DFT results

PBEsol predicts that Ag2Nb (P6/mmm) (remark: doubtful) has an elastic modulus C33 of 388.4 GPa. GFN1-xTB (tight binding) predicts that Sn5SiGe6 (P3m1) (under biaxial strain of -2% in the (0001) plane) has a total energy per atom referenced to zero strain of 7.959 meV/atom and an average in-plane stress (tensile positive) of -2.230 GPa.